| Compound | Symmetry | Case | Method | Remark | Result |
|---|---|---|---|---|---|
| Al5P2As2Sb | R3m, #160 | - | DFT-PBEsol | without LO-TO splitting | highest Γ-point phonon frequency 444 cm-1 |
| Rb2PdH2 | I4/mmm, #139 | - | TM | - | E_f -0.2 eV atom⁻¹ |
| ZrV2S4Se2 | P-3m1 | -2.25% biaxial strain in the (0001) plane | DFT (LDA) | - | DOS near EF (about ±0.2 eV) 0.630 states/eV per atom; spin polarization near the Fermi level 1.18 %; maximum local spin moment 0.216 μB |
| HfNb3Zn4 | I4/mmm, #139 | - | DFT (r2SCAN) | - | computed Eg 0.0 eV |
| InGa3Sb2As2 | Pmm2, #25 | - | DFT (LDA) | - | E_f -0.2 eV atom⁻¹ |
| Sc2ZrZnCu2Al3 | Amm2, #38 | - | DFT-PBEsol | - | E_f -0.4 eV atom⁻¹ |
| KNaAsH | P3m1, #156 | - | vdW-DF2 | without LO-TO splitting | highest Γ-point phonon frequency 1817 cm-1 |
| RuCu7 | Fm-3m | - | GFN1-xTB (tight binding) | without LO-TO splitting | highest Γ-point phonon frequency 167 cm-1 |
| Mg4LaSi3 | P4/mmm, #123 | - | hybrid DFT (HSE06) | - | E_f -0.4 eV atom⁻¹ |
| Ru4NiPd3P4 | P-43m, #215 | - | SevenNet-0 (machine-learned potential) | - | E_f -0.5 eV atom⁻¹ |
| Ba2FeInO6 | Fm-3m | - | MACE-MPA-0 (machine-learned potential) | not the ground state | atomic volume 14 Å3/atom |
| CaCd2ZnS4 | R3m, #160 | using the CaCd2ZnSe4 cell parameters | HISS | - | minimum optical phonon frequency ω_min at the Γ point (imaginary modes negative) 37.50 cm-1 |
| In3Ga3SSe5 | Cm, #8 | - | r²SCAN+D3(BJ) | - | E_f -0.7 eV atom⁻¹ |
| Au5AgZn | P4/mmm, #123 | - | r²SCAN+rVV10 | - | DOS near EF (about ±0.2 eV) 0.259 states/eV per atom |
| Pd3Nb2O8 | P-1, #2 | - | DFT (r2SCAN) | - | minimum optical phonon frequency ω_min at the Γ point (imaginary modes negative) 103.4 cm-1 |
| MgCd2BeS4 | Pm, #6 | - | DFT (r2SCAN) | - | hole effective mass mh* harmonically averaged over directions 0.618 m_e |
| NaInRuH6 | P312 | - | DFT-PBEsol | - | minimum optical phonon frequency ω_min at the Γ point (imaginary modes negative) 102.7 cm-1 |
| ThOsH6 | R-3m | +3% biaxial strain in the (10-10) plane, other dimensions held | DFT-PBEsol | - | low-frequency dielectric constant 62 |
| lithium hexachlorohafnate | R-3, #148 | -3% [11-20] uniaxial strain, lateral dimensions fixed | rVV10 | - | computed minimum direct energy gap 4.062 eV |
| D022-Mn3Ga | I4/mmm | - | MACE-MPA-0 (machine-learned potential) | without LO-TO splitting | highest Γ-point phonon frequency 217 cm-1 |
| Pd2CuZn5 | I4/mmm | - | DFT (r2SCAN) | - | E_f -0.3 eV atom⁻¹ |
| Sc5Al2N7 | R-3m, #166 | ε_biax = +0.5% in the (0001) plane | PET-OMAD-S (machine-learned potential) | - | strain energy per atom 0.820 meV atom⁻¹; direction-averaged in-plane stress σip (positive for tension) 2.516 GPa |
| Ni2Ga2Si | P-3m1, #164 | - | hybrid DFT (HSE06) | - | bulk modulus K 156 GPa |
| sodium indate | I-42d, #122 | - | hybrid DFT (HSE06) | doubtful: it relaxed to a cell whose proportions differ from the given one's by over 8% | atomic volume 16 Å3/atom |